VFeCoIr (space group Pmmm)
functional: DFT (r2SCAN)
single-crystal elastic constant C44: 162 GPa
single-crystal elastic constant C55: 164 GPa
single-crystal elastic constant C66: 152 GPa

C12H26N2O10 (space group P-1)
functional: r2SCAN+rVV10
single-crystal elastic constant C45: -6.6 GPa
single-crystal elastic constant C46: -2.2 GPa
single-crystal elastic constant C56: 2.3 GPa

(NH$_4$)$_2$(N$_2$H$_6$)(SO$_4$)$_2$ (space group #2)
functional: r2SCAN+rVV10
single-crystal elastic constant C45: -1.3 GPa
single-crystal elastic constant C46: -3.1 GPa
single-crystal elastic constant C56: -4.7 GPa

BaZn$_2$Ga$_2$ (space group #129)
functional: DFT (r2SCAN)
single-crystal elastic constant C11: 103 GPa
single-crystal elastic constant C12: 16.0 GPa
single-crystal elastic constant C13: 38.5 GPa
single-crystal elastic constant C33: 80.9 GPa
single-crystal elastic constant C44: 43.9 GPa
single-crystal elastic constant C66: 26.3 GPa

MgPtAl$_3$ (space group #11)
functional: DFT (r2SCAN)
single-crystal elastic constant C46: 0.5 GPa

Ca$_2$IrZn$_2$ (space group #12)
functional: DFT (r2SCAN)
single-crystal elastic constant C11: 72.5 GPa
single-crystal elastic constant C12: 35.5 GPa
single-crystal elastic constant C13: 26.5 GPa
single-crystal elastic constant C22: 76.7 GPa
single-crystal elastic constant C23: 47.7 GPa
single-crystal elastic constant C33: 87.6 GPa

La$_2$Rh$_3$AlSi$_4$ (space group #115)
functional: DFT (r2SCAN)
single-crystal elastic constant C11: 201 GPa
single-crystal elastic constant C12: 91.8 GPa
single-crystal elastic constant C13: 110 GPa
single-crystal elastic constant C33: 204 GPa
single-crystal elastic constant C44: 67.2 GPa
single-crystal elastic constant C66: 26.2 GPa

C14H28CoN2O16P4 (space group P-1)
functional: r2SCAN+rVV10
single-crystal elastic constant C44: 3.7 GPa
single-crystal elastic constant C55: 14.3 GPa
single-crystal elastic constant C66: 16.3 GPa
single-crystal elastic constant C14: -2.6 GPa
single-crystal elastic constant C15: 0.6 GPa
single-crystal elastic constant C16: -0.9 GPa

NdTe3 (space group Cmcm)
functional: r2SCAN+rVV10
single-crystal elastic constant C11: 102 GPa
single-crystal elastic constant C12: 13.6 GPa
single-crystal elastic constant C13: 62.8 GPa
single-crystal elastic constant C22: 57.1 GPa
single-crystal elastic constant C23: 13.2 GPa
single-crystal elastic constant C33: 103 GPa

Cs$_2$Al$_2$As$_2$O$_7$ (space group #44)
functional: DFT (r2SCAN)
single-crystal elastic constant C11: 137 GPa
single-crystal elastic constant C12: 27.6 GPa
single-crystal elastic constant C13: 40.3 GPa
single-crystal elastic constant C22: 59.5 GPa
single-crystal elastic constant C23: 42.1 GPa
single-crystal elastic constant C33: 68.2 GPa

HfMnGe (space group P-62m)
functional: DFT (r2SCAN)
single-crystal elastic constant C11: 220 GPa
single-crystal elastic constant C12: 54.2 GPa
single-crystal elastic constant C13: 92.0 GPa
single-crystal elastic constant C33: 200 GPa
single-crystal elastic constant C44: 103 GPa

Ni$_2$InAs (space group #57)
functional: DFT (r2SCAN)
single-crystal elastic constant C11: 155 GPa
single-crystal elastic constant C12: 120 GPa
single-crystal elastic constant C13: 101 GPa
single-crystal elastic constant C22: 171 GPa
single-crystal elastic constant C23: 111 GPa
single-crystal elastic constant C33: 189 GPa

Na$_2$CN$_2$ (space group #12)
functional: DFT (r2SCAN)
single-crystal elastic constant C11: 83.7 GPa
single-crystal elastic constant C12: 25.7 GPa
single-crystal elastic constant C13: 34.4 GPa
single-crystal elastic constant C22: 87.7 GPa
single-crystal elastic constant C23: 19.1 GPa
single-crystal elastic constant C33: 117 GPa

Mg4SnN4 (space group P-1)
functional: DFT (r2SCAN)
single-crystal elastic constant C45: 11.4 GPa
single-crystal elastic constant C46: -1.7 GPa
single-crystal elastic constant C56: -6.9 GPa

Ca$_2$CrNbO$_6$ (space group #14)
functional: r2SCAN+U
single-crystal elastic constant C11: 300 GPa
single-crystal elastic constant C12: 139 GPa
single-crystal elastic constant C13: 103 GPa
single-crystal elastic constant C22: 311 GPa
single-crystal elastic constant C23: 102 GPa
single-crystal elastic constant C33: 344 GPa

SnNb$_2$O$_6$ (space group #15)
functional: DFT (r2SCAN)
single-crystal elastic constant C46: 8.1 GPa

AuCu4Tb (space group No. 216)
functional: DFT (r2SCAN)
single-crystal elastic constant C11: 197 GPa
single-crystal elastic constant C12: 101 GPa
single-crystal elastic constant C44: 41.0 GPa

AlPO$_4$ (space group #4)
functional: DFT (r2SCAN)
single-crystal elastic constant C44: 24.6 GPa
single-crystal elastic constant C55: 12.4 GPa
single-crystal elastic constant C66: 18.9 GPa
single-crystal elastic constant C15: -1.6 GPa
single-crystal elastic constant C25: 3.2 GPa
single-crystal elastic constant C35: 1.5 GPa

La$_3$Rh$_2$Ge$_4$ (space group #12)
functional: DFT (r2SCAN)
single-crystal elastic constant C46: 4.1 GPa

Y$_3$ZrSb$_4$ (space group #65)
functional: r2SCAN+rVV10
single-crystal elastic constant C44: 29.1 GPa
single-crystal elastic constant C55: 80.9 GPa
single-crystal elastic constant C66: 29.3 GPa

BaSr$_2$Fe$_2$O$_6$ (space group #139)
functional: r2SCAN+U
single-crystal elastic constant C11: 162 GPa
single-crystal elastic constant C12: 116 GPa
single-crystal elastic constant C13: 68.1 GPa
single-crystal elastic constant C33: 212 GPa
single-crystal elastic constant C44: 56.8 GPa
single-crystal elastic constant C66: 90.4 GPa

La$_3$CuAl$_3$ (space group #12)
functional: DFT (r2SCAN)
single-crystal elastic constant C11: 99.5 GPa
single-crystal elastic constant C12: 28.8 GPa
single-crystal elastic constant C13: 34.1 GPa
single-crystal elastic constant C22: 88.3 GPa
single-crystal elastic constant C23: 31.2 GPa
single-crystal elastic constant C33: 84.7 GPa

YIn$_8$ (space group #139)
functional: DFT (r2SCAN)
remark: elastically unstable
single-crystal elastic constant C11: 45.6 GPa
single-crystal elastic constant C12: 58.2 GPa
single-crystal elastic constant C13: 44.9 GPa
single-crystal elastic constant C33: 58.8 GPa
single-crystal elastic constant C44: 6.3 GPa
single-crystal elastic constant C66: -9.6 GPa

Pt$_3$O$_4$ (space group #223)
functional: DFT (r2SCAN)
single-crystal elastic constant C11: 347 GPa
single-crystal elastic constant C12: 187 GPa
single-crystal elastic constant C44: 52.9 GPa